DFT results

hybrid DFT (HSE06) predicts that Cd2Sn2SeS2Te (P4mm) (remark: doubtful: it includes the strain energy of another functional's geometry) has a mixing energy relative to Cd2Sn2Se3Te and Cd2Sn2S3Te in the P4mm structure of 8.173 meV/atom.